Computed values

CaCdSe2 (P-4m2, tetragonal) by r²SCAN+rVV10, without spin-orbit coupling, averaged at 300 K, over all directions → ⟨m_h*⟩ 3.11 m_0
β-AgO3V (Cm, monoclinic) by r²SCAN+rVV10, averaged at 300 K → ⟨m_h*⟩ 7.13 m_0